Calculated properties

## Zn2MgTe3 [Cmc21, #36], (310) surface plane
r²SCAN+rVV10 results
surface energy: 0.40 J/m²

## Aurivillius-phase strontium bismuth niobate [Cmc21, #36], (511) surface plane
r²SCAN+rVV10 results
surface energy: 1.12 J/m²

## TiSc3O6 [R-3, #148], (10-11) surface plane
DFT (r2SCAN) results
remark: may be polar
surface energy: 1.51 J/m²

## GaAuCa [Pnma, #62], (100) surface plane
DFT (r2SCAN) results
surface energy: 1.01 J/m²

## Zr4HfN [C2/c, #15], (11-3) surface plane
DFT (r2SCAN) results
surface energy: 2.01 J/m²

## CoNi2Se4 [Cm, #8], (40-1) surface plane
r²SCAN+rVV10 results
surface energy: 0.71 J/m²

## Co6Mn5As [Cmmm, #65], (100) surface plane
DFT (r2SCAN) results
surface energy: 2.23 J/m²

## alpha-silicon nitride, (3-1-21) surface plane
r²SCAN+rVV10 results
remark: may be polar
surface energy: 3.25 J/m²
expt.: Si3N4 (phase not stated): mean surface energy 1.8 J/m² (clean powder surface)

## SnZnSrSe4 [Fdd2, #43], (311) surface plane
r²SCAN+rVV10 results
surface energy: 0.55 J/m²

## ordered Mg0.25Zn0.75O [Pmn21, #31], (230) surface plane
r²SCAN+rVV10 results
surface energy: 1.42 J/m²

## Dy2TeSe2 [Pnma, #62], (013) surface plane
r²SCAN+rVV10 results
surface energy: 0.70 J/m²

## AgErTe2 [P3m1, #156], (01-12) surface plane
r²SCAN+rVV10 results
surface energy: 0.43 J/m²